{"formula": "amorphous indium zinc oxide with an atomic In:Zn ratio of 1:2", "case": "O atom (bonded to 1 In and 3 Zn at 1.91 to 2.26 Å), pristine structure from quench run 5", "xc": "LAK on r2SCAN geometries", "remark": "such values missed their lab check; a learned potential made the glass", "quadrupole coupling C_Q of ¹⁷O [MHz]": -1.41}
{"formula": "amorphous Ga-Zn oxide (Ga:Zn = 5:1)", "case": "O atom (bonded to 3 Ga; 2.59 Å from the defect) at an O vacancy holding one H (charge -1; as H on metal; the missing O was bonded to 2 Ga and 1 Zn; nearest metals Ga at 1.4 Å, Ga at 1.8 Å, Zn at 2.8 Å, Ga at 3.2 Å and Ga at 3.3 Å)", "xc": "r2SCAN", "remark": "such values missed their lab check; a learned potential made the glass; metals trap two of the electrons; the sign means little, as η is near 1", "quadrupole coupling C_Q of ¹⁷O [MHz]": 5.09, "field-gradient asymmetry η": 0.92}